Calculated properties

* gaseous BMe2(hfac)⁺, doublet, cation of: (hexafluoroacetylacetonato)dimethylborane: ωB97X-D3(BJ) shortest B-C distance (center to ligand) 1.658 Å, longest B-C distance (center to ligand) 1.716 Å, B-O distance (center to ligand) 1.460 Å, C-B-C angle 98 degrees, smallest C-B-O angle 110 degrees, largest C-B-O angle 113 degrees
* gaseous BMe3(thf)⁺, doublet, cation of: trimethyl(tetrahydrofuran)boron: ωB97X-D3(BJ) shortest B-C distance (center to ligand) 1.571 Å, longest B-C distance (center to ligand) 2.183 Å, B-O distance 1.486 Å, smallest C-B-C angle 98 degrees, largest C-B-C angle 125 degrees, smallest C-B-O angle 98 degrees